DFT results

polar orthorhombic HfO<sub>2</sub> containing Ce on 6.25% of the cation sites in a planar arrangement, adjacent cation planes normal to the b axis being filled in turn, stress-free Hf<sub>30</sub>Ce<sub>2</sub>O<sub>64</sub> supercell, uniform polarization switching through the Pbcm phase, oxygen passing through the cation planes by r2SCAN+rVV10 → transition-state volume per cation 32.76 Å3, calculated band gap (at the transition state) 2.45 eV